Computed values

Compound & Space group & Case & Method & Result \\
\hline
tetragonal HfTiO$_4$ & P$\bar{4}$m2, No. 115 & at 9 GPa & r2SCAN meta-GGA & dilatation ΔV/V -4.207 % \\
hexagonal Li$_2$MgGa & P6$_3$/mmc, No. 194 & - & PET-MAD-S 1.6 (machine-learned potential) & lowest zone-centre optic mode frequency (negative when imaginary) 57.55 cm⁻¹ \\
tetragonal ZrTiN$_2$ & P4/mmm, No. 123 & - & r2SCAN meta-GGA & atomic volume 11 Å³/atom \\
triclinic ZrNbN$_2$ & P$\bar{1}$, No. 2 & - & DFT (PBE) & D(E) averaged from about 0.4 eV below to about 0.4 eV above E$_F$ 0.357 states/eV per atom \\
monoclinic In$_4$Al$_2$P$_3$As$_3$ & Cm, No. 8 & - & DFT (PBEsol) & incompressibility 67 GPa \\
tetragonal HfO$_2$ & P4$_2$/nmc, No. 137 & - & DFT (PBE) & C$_{11}$ 364.9 GPa; C$_{12}$ 230.4 GPa; C$_{13}$ 56.95 GPa; C$_{33}$ 277.2 GPa; C$_{44}$ 6.64 GPa \\
tetragonal Sr$_2$IrNiO$_6$ & I4/m, No. 87 & - & revTPSS & net magnetic moment μ 0.5 μB per atom \\
KMgBiH6 & P3m1 & - & r2SCAN meta-GGA & lattice parameter a 6.203 angstrom; c lattice constant 4.343 angstrom; mass per unit volume 3.194 g/cc; mean nearest-neighbour distance 1.914 angstrom \\
In5YN6 & P31m & - & PET-MAD-S 1.6 (machine-learned potential) & Hill shear modulus 47.90 GPa; Young's modulus E in the Hill approximation 128.0 GPa; C$_{11}$ 202.8 GPa; C$_{12}$ 106.4 GPa; C$_{13}$ 94.45 GPa; C$_{33}$ 179.2 GPa \\
monoclinic TaNbGe$_2$Si$_2$ & Cm, No. 8 & - & WC & electronic DOS g(E$_F$) 0.286 states/eV per atom \\
orthorhombic WMo$_6$ & Fmmm, No. 69 & +2.25% biaxial strain in the (001) plane & DFT (PBEsol) & D(E) averaged from about 0.2 eV below to about 0.2 eV above E$_F$ 0.576 states/eV per atom; E$_{strained}$ − E$_{unstrained}$ 20.85 meV per atom; direction-averaged in-plane stress σ$_{ip}$ (positive for tension) 9.547 GPa \\
B2 RhAl & Pm-3m & - & DFT (PBE) & atomic volume 14 Å³/atom \\